First-principles data

compound & system & theory & remark & result \\
\hline
O solute at the fcc Rh Σ5 (001) twist grain boundary & most stable interstitial site, one solute atom per 0.72 nm² & r²SCAN & this method missed its lab check & solute trapping energy relative to an interstitial site in bulk Rh, negative if trapped -1.34 eV \\
CoH(PF3)4(a) → Co(PF3)4(a) + H(a) on Si-terminated CoSi2(111) predosed to a coverage of 6.1 Co atoms/nm² & 1.49 nm² cell & r²SCAN+rVV10//rev-vdW-DF2 & the same calculation in rev-vdW-DF2 missed its lab check on clean surfaces' barriers; may include the slab's own magnetism; an adsorbed state may be short-lived; the barrier may be far too high, as the path may not begin at the reactant's lowest pose; the program warned about an electronic state; only an estimate, as no saddle converged & forward activation barrier from the adsorbed reactant 0.15 eV \\
dissociation of adsorbed Ti(C6H6)2 into adsorbed Ti(C6H6) and C6H6 on the Si-terminated (111) surface of C54 TiSi2 carrying 8.8 Cl atoms per nm² & 1.82 nm² cell & r²SCAN+rVV10//rev-vdW-DF2 & the same calculation in rev-vdW-DF2 missed its lab check on clean surfaces' barriers; the layer has a lower arrangement that the search missed; the barrier may be far too high, as the path may not begin at the reactant's lowest pose; the surface itself rearranges; the layer rearranges into a higher form than its reference, and a lower one may exist; may include a further rebuilding of the surface; DFT didn't follow the whole path; it binds differently on the clean surface; the clean surface's value is doubtful & coverage-induced shift of the transition-state energy from its clean-surface value, both relative to the gas phase -0.65 eV \\
polar Pca2₁ HfO2 containing Ag on 6.25% of cation sites together with compensating O-site vacancies on 4.69% of O sites & stress-free, one quasi-random Hf30Ag2O61 cell & r²SCAN+rVV10 & - & mean strain-clamped static permittivity, electronic plus ionic 22.6; ε_aa(0) at fixed strain, a being the long axis 19.9; static dielectric tensor component ε_22 at constant strain 22.0; low-frequency dielectric constant along [001], the polar axis, at constant strain 25.8 \\